Calculated properties

1. scheelite hafnium germanate: MACE-MPA-0+D3(BJ) (machine-learned potential) energy of formation -2.87 eV per atom
2. BiSbSeTe2 (No. 10): PET-OMat-S+D3(BJ) (machine-learned potential) energy of formation -0.25 eV per atom
3. 2H-zinc monosulfide: revPBE (remark: doubtful: it includes the strain energy of another functional's geometry) energy of formation -0.77 eV per atom [expt.: ZnS (sphalerite, F-43m): formation enthalpy -202.92 kJ/mol, or -1.0516 eV/atom (298.15 K)]
4. L12 Ni3Cu: WC (remark: doubtful: it includes the strain energy of another functional's geometry) energy of formation 0.04 eV per atom